Compound  Space group  System  Functional  Remark  Result
NbS2  R3m  on the lattice of NbSe2  LDA  -  electronic DOS in a window of about ±0.2 eV centered on the Fermi energy 1.026 states/eV per atom; mean Fermi speed 2.087 10⁵ m/s
NbNi<sub>3</sub>Al<sub>4</sub> intermetallic  Pm  -  GGA-PBEsol  -  electronic DOS in a window of about ±0.2 eV centered on the Fermi energy 0.718 states/eV per atom; shear modulus (VRH average) 54.18 GPa; E<sub>Hill</sub> 145.0 GPa; Poisson's ratio (Voigt–Reuss–Hill average) 0.338; longitudinal sound speed in the polycrystalline material 6.133 km s⁻¹; transverse acoustic velocity v<sub>T</sub> in polycrystalline form 3.033 km s⁻¹
β-AuSe  -  +1.5% uniaxial strain along [001]  LDA  -  electronic DOS in a window of about ±0.2 eV centered on the Fermi energy 0.093 states/eV per atom
MgRh5  P-62m  -  HSE  -  electronic DOS in a window of about ±0.2 eV centered on the Fermi energy 0.593 states/eV per atom
Au<sub>2</sub>AgIn<sub>2</sub>Sn intermetallic  P-4m2  -2.25% biaxial strain in the (001) plane, other dimensions held  HSE  -  electronic DOS in a window of about ±0.2 eV centered on the Fermi energy 0.275 states/eV per atom; average in-plane normal stress (+ tensile, − compressive) -4.247 GPa
tantalum cobalt antimonide (TaCo<sub>2</sub>Sb<sub>2</sub>)  P-3m1  -  LDA  -  electronic DOS in a window of about ±0.2 eV centered on the Fermi energy 0.659 states/eV per atom
strontium aluminum iron oxide (Sr<sub>6</sub>AlFeO<sub>2</sub>)  Fm-3m  -1.5% uniaxial strain along [111]  WC  -  electronic DOS in a window of about ±0.2 eV centered on the Fermi energy 1.081 states/eV per atom; DOS spin polarization near E<sub>F</sub> -58.40 %; maximum spin magnetic moment on a single atom 2.747 μ_B
yttrium nitride (YN<sub>2</sub>)  C2/c  -  GAM  -  electronic DOS in a window of about ±0.2 eV centered on the Fermi energy 0.545 states/eV per atom
Sn2AsS  R-3m  -  GGA-PBEsol  -  electronic DOS in a window of about ±0.2 eV centered on the Fermi energy 0.525 states/eV per atom; mean Fermi speed 6.749 10⁵ m/s
hafnium phosphide (HfP<sub>2</sub>)  P4/nmm  -  OFR2  -  electronic DOS in a window of about ±0.2 eV centered on the Fermi energy 0.319 states/eV per atom
CaYB<sub>2</sub>O<sub>6</sub>  R-3  -  r²SCAN  doubtful: the average over energy may be far from the value at the Fermi level itself, and can even change the other way  electronic DOS in a window of about ±0.2 eV centered on the Fermi energy 0.705 states/eV per atom
hafnium tantalum niobium carbide (HfTaNbC<sub>3</sub>)  Imm2  -  r²SCAN  -  electronic DOS in a window of about ±0.2 eV centered on the Fermi energy 0.279 states/eV per atom
V2Ag3Zn  P4/mmm  on the lattice of V2Pt3Zn  r²SCAN  -  electronic DOS in a window of about ±0.2 eV centered on the Fermi energy 0.865 states/eV per atom; orientationally averaged unscreened plasma frequency 5.486 eV; in-plane Drude plasma frequency 6.162 eV; bare c-axis plasma frequency ω<sub>p</sub>,c 3.789 eV; directionally averaged resistivity–mean free path product 8.057 10⁻¹⁶ Ω m²; product of resistivity and electron mean free path in the ab plane 6.201 10⁻¹⁶ Ω m²
scandium nickel arsenide (Sc<sub>2</sub>NiAs)  Amm2  -3% biaxial strain in the (001) plane, other dimensions held  HSE  -  electronic DOS in a window of about ±0.2 eV centered on the Fermi energy 0.358 states/eV per atom; mean Fermi speed 4.284 10⁵ m/s; energy difference ΔE with respect to the unstrained lattice 27.92 meV per atom; average in-plane normal stress (+ tensile, − compressive) -9.104 GPa
lanthanum cobalt nickel selenide (La<sub>2</sub>CoNiSe<sub>6</sub>)  R-3  -  HSE  -  electronic DOS in a window of about ±0.2 eV centered on the Fermi energy 0.438 states/eV per atom
B2 RhAl  -  +2% biaxial strain in the (111) plane, other dimensions held  LDA  -  electronic DOS in a window of about ±0.2 eV centered on the Fermi energy 0.322 states/eV per atom; mean Fermi speed 5.113 10⁵ m/s; energy difference ΔE with respect to the unstrained lattice 15.96 meV per atom; average in-plane normal stress (+ tensile, − compressive) 9.502 GPa